Calculated properties

amorphous oxide with a metal composition of In:Ga:Zn = 5:1:6, O atom (neighbours Zn at 2.15 Å (which has 4 O), In at 2.15 Å (6 O), In at 2.17 Å (5 O), In at 2.31 Å (3 O), Zn at 2.39 Å (5 O); 4.4 Å from the defect) at an O vacancy holding one H (charge 0; as H on metal; the missing O was bonded to 1 In, 1 Ga and 1 Zn; nearest metals Ga at 2.0 Å, In at 2.1 Å, Zn at 2.5 Å, Zn at 3.3 Å and Zn at 3.7 Å); LAK on r²SCAN geometries (remark: not checked against measurements; a learned potential made the glass; it may ionize in a larger cell; this form is never the stable one in HSE06); Fermi contact coupling A_iso of ¹⁷O -48.6 MHz; principal value of A(¹⁷O) with the smallest magnitude -37.5 MHz; ¹⁷O hyperfine tensor eigenvalue of second-largest magnitude -37.7 MHz; principal ¹⁷O hyperfine coupling constant of largest magnitude -70.5 MHz
amorphous oxide with a metal composition of In:Ga:Zn = 2:1:2, O atom (neighbours Zn at 1.95 Å (which has 5 O), In at 2.04 Å (5 O), In at 2.10 Å (4 O); 2.86 Å from the defect) at an O vacancy holding one H (charge 0; as H on metal; the missing O was bonded to 2 In and 1 Zn; nearest metals Zn at 1.8 Å, In at 2.2 Å, In at 2.3 Å, Zn at 2.9 Å and Ga at 3.5 Å); HSE06 on r²SCAN geometries (remark: not checked against measurements; a learned potential made the glass; it may ionize in a larger cell; this form is never the stable one in HSE06); Fermi contact coupling A_iso of ¹⁷O -68.1 MHz; principal value of A(¹⁷O) with the smallest magnitude -52.9 MHz; ¹⁷O hyperfine tensor eigenvalue of second-largest magnitude -53.3 MHz; principal ¹⁷O hyperfine coupling constant of largest magnitude -98.2 MHz
non-crystalline InGaZnO₄ formed by cooling at 270 kelvin per picosecond, O atom (neighbours Ga at 1.88 Å (which has 4 O), Zn at 2.11 Å (5 O), In at 2.19 Å (5 O), In at 2.19 Å (4 O); 4.16 Å from the defect) at an O vacancy holding one H (charge 0; as H on metal; the missing O was bonded to 2 In and 1 Zn; nearest metals In at 2.0 Å, Zn at 2.1 Å, In at 2.6 Å, Ga at 3.2 Å and Ga at 3.3 Å); LAK on r²SCAN geometries (remark: not checked against measurements; a learned potential made the glass; it may ionize in a larger cell; this form is never the stable one in HSE06); Fermi contact coupling A_iso of ¹⁷O -88.0 MHz; principal value of A(¹⁷O) with the smallest magnitude -79.0 MHz; ¹⁷O hyperfine tensor eigenvalue of second-largest magnitude -79.0 MHz; principal ¹⁷O hyperfine coupling constant of largest magnitude -106 MHz
amorphous In-Ga-Zn oxide (In:Ga:Zn = 3:1:1), O atom (neighbours Ga at 1.85 Å (which has 3 O), Ga at 1.89 Å (4 O), In at 2.24 Å (4 O); 2.6 Å from the defect) at an O vacancy with one H 3.0 Å away (charge 0; as H on metal; the missing O was bonded to 2 In, 1 Ga and 1 Zn; the metals nearest to the vacant site are In at 2.0 Å, In at 2.1 Å, In at 2.5 Å, Zn at 2.6 Å and Ga at 3.2 Å); r²SCAN (remark: not checked against measurements; a learned potential made the glass; this form is never the stable one in HSE06); Fermi contact coupling A_iso of ¹⁷O -50.8 MHz; principal value of A(¹⁷O) with the smallest magnitude -41.7 MHz; ¹⁷O hyperfine tensor eigenvalue of second-largest magnitude -42.4 MHz; principal ¹⁷O hyperfine coupling constant of largest magnitude -68.2 MHz